Calculated properties

Q: What does PBEsol give for Y4ScAlO9 (P21/c)?
A: The ΔHf is -3.47 eV per atom.

Task: estimate the SevenNet-l3i5 (machine-learned potential) result for Ru4Ir4Ni (I4/mmm, no. 139).
Answer: ΔHf 0.03 eV per atom